Computed values

We ran r²SCAN ΔSCF on r²SCAN+rVV10 geometries on a C atom (in C10H10LaO3; bonded to H and 2 C; C-C 1.38 to 1.49 Å) of the adsorbed product of the step O-La(C5H5)2* + O3 → O-La(C5H5)(C5H5O3)* (earlier: LaCp3 binds at O-H and loses Cp as CpH) on α-cristobalite SiO₂ (101) with silanol number αOH = 4.9 nm⁻² (single silanols) (coverage 0.61 × 10¹⁴ cm⁻²) (remark: not checked against measurements; the product may have lower forms) and found that its initial-state part of the C 1s shift (relative to C bonded to H, 2 C and La in gaseous LaCp3) is -0.28 eV.
We ran r²SCAN ΔSCF on r²SCAN+rVV10 geometries on a C atom (in C13H17HfO; bonded to H, 2 C and Hf; one of 6 alike) of reacted Hf(MeCp)2Me(OMe) (split into C13H17HfO (on Ru) and CH3 (on Ru)) on pristine Ru(0001) (coverage 0.63 × 10¹⁴ cm⁻²) (remark: not checked against measurements; other products may be lower) and found that its initial-state part of the C 1s shift (relative to C bonded to H, 2 C and Hf in gaseous Hf(MeCp)2Me(OMe), a weighted mean over 8 such atoms, after adding the adsorbate-free surface's work function) is 1.82 eV.
We ran r²SCAN ΔSCF on r²SCAN+rVV10 geometries on a C atom (bonded to 3 H and Si; one of 3 alike) of intact adsorbed SiMe3(OH) on pristine Cu(111) (coverage 1.14 × 10¹⁴ cm⁻²) (remark: not checked against measurements) and found that its initial-state part of the C 1s shift (relative to C bonded to 3 H and Si in gaseous SiMe3(OH), after adding the adsorbate-free surface's work function) is 1.08 eV.
We ran r²SCAN ΔSCF on r²SCAN+rVV10 geometries on a C atom (bonded to O and 2 C; one of 2 alike) of intact adsorbed hexafluoroacetylacetone (enol) on wurtzite ZnO(101̄0) fluorinated to 11.9 F/nm² (coverage 0.75 × 10¹⁴ cm⁻²) (remark: not checked against measurements; the surface is metastable, as it has a lower form; at best metastable, as a reacted form is lower; a bond of the surface opens) and found that its initial-state part of the C 1s shift (relative to C bonded to O and 2 C in gaseous Hhfac, a mean over 2 such atoms) is 1.37 eV.
We ran r²SCAN ΔSCF on r²SCAN+rVV10 geometries on a C atom (bonded to H, 2 C and Hf) of intact adsorbed HfCp(NMe2)3 on adsorbate-free CoSi₂(111) cut to expose an intact Si-Co-Si sandwich layer (coverage 0.91 × 10¹⁴ cm⁻²) (remark: not checked against measurements; partly dissociated, with a bond stretched by over 18%) and found that its initial-state part of the C 1s shift (relative to C bonded to H, 2 C and Hf in gaseous HfCp(NMe2)3, after adding the adsorbate-free surface's work function) is 0.81 eV.
We ran r²SCAN ΔSCF on r²SCAN+rVV10 geometries on a C atom (bonded to 3 H and C; one of 4 alike) of intact adsorbed Hf(NEtMe)4 on clean, distorted cubic TaN(100) surface (coverage 0.65 × 10¹⁴ cm⁻²) (remark: not checked against measurements; the thin slab distorts; the surface is metastable, as it has a lower form; the slab is probably too thin, so it may be 0.4 eV off) and found that its initial-state part of the C 1s shift (relative to C bonded to 3 H and C in gaseous Hf(NEtMe)4, after adding the adsorbate-free surface's work function) is 1.04 eV.
When a C atom (in C10H14IrO4; bonded to O and 2 C; C-O 1.28 Å, C-C 1.40 to 1.50 Å; one of 2 alike) of the adsorbed product of the step O-H* + Ir(acac)3 → O-Ir(acac)2* + Hacac on hydroxyl-terminated α-Al₂O₃(0001) at a bridging OH coverage of 15.3 nm⁻² (coverage 0.73 × 10¹⁴ cm⁻²) is calculated with r²SCAN ΔSCF on r²SCAN+rVV10 geometries (remark: not checked against measurements; the product may have lower forms), the initial-state part of the C 1s shift (relative to C bonded to O and 2 C in gaseous Ir(acac)3) is -0.14 eV.
When a C atom (bonded to 3 H and C) of intact adsorbed BuSH on pristine NiSi(010) in the Pnma setting with b as the smallest lattice parameter (coverage 0.89 × 10¹⁴ cm⁻²) is calculated with r²SCAN ΔSCF on r²SCAN+rVV10 geometries (remark: not checked against measurements; the thin slab distorts; the surface is metastable, as it has a lower form; at best metastable, as a reacted form is lower), the initial-state part of the C 1s shift (relative to C bonded to 3 H and C in gaseous BuSH, after adding the adsorbate-free surface's work function) is 0.66 eV.
When a C atom (bonded to H, N and C; one of 2 alike) of intact adsorbed pyridine on bare InP(110) (coverage 0.68 per nm²) is calculated with r²SCAN ΔSCF on r²SCAN+rVV10 geometries (remark: not checked against measurements), the initial-state part of the C 1s shift (relative to C bonded to H, N and C in gaseous pyridine) is 1.60 eV.
We ran r²SCAN ΔSCF on r²SCAN+rVV10 geometries on a C atom (in C6H5CoO; bonded to H, 2 C and Co; one of 5 alike) of the adsorbed product of the step CoCp(CO)2 → Co(C5H5)(CO)* + CO* on pristine Mo(110) (coverage 0.89 × 10¹⁴ cm⁻²) (remark: not checked against measurements; the product may have lower forms) and found that its initial-state part of the C 1s shift (relative to C bonded to H, 2 C and Co in gaseous CoCp(CO)2, after adding the adsorbate-free surface's work function) is 0.55 eV.
When a C atom (in C2H3O2; bonded to 2 O and C) of the adsorbed product of the step OH* + AcOH → OAc* + H2O on hydroxylated anatase TiO2(001), with 4.7 terminal OH per nm² (coverage 0.78 per nm²) is calculated with r²SCAN ΔSCF on r²SCAN+rVV10 geometries (remark: not checked against measurements; the real surface's full reconstruction is left out; the product may have lower forms), the initial-state contribution to the C 1s core-level shift relative to C bonded to 2 O and C in gas-phase AcOH is 1.00 eV.
We ran r²SCAN ΔSCF on a Ti dopant on a Ga site adjacent to a C dopant on an O site (TiGa–CO) in beta-gallia (charge +1, on the O site with 3 Ga at 1.84 to 1.94 Å and the Ga site with 6 O at 1.94 to 2.07 Å, atom: C with 1 O at 1.56 Å, 2 Ga at 1.96 to 1.97 Å and 1 Ti at 2.04 Å, part of the defect) (remark: such values missed their lab check) and found that its initial-state C 1s binding-energy shift with respect to the C interstitial with charge +4 is -6.99 eV.
We ran r²SCAN ΔSCF on r²SCAN+rVV10 geometries on a C atom (in CO; bonded to O, and to Si of the surface) of reacted Mo(CO)6 (split into C5MoO5 (on Ge and Si) and CO (on Si)) on bare Si0.5Ge0.5(100), with buckled dimers (p(2×2)) (coverage 0.82 per nm²) (remark: not checked against measurements; one random arrangement of the alloy; other products may be lower) and found that its initial-state part of the C 1s shift (relative to C bonded to O and Mo in gaseous hexacarbonylmolybdenum) is 1.07 eV.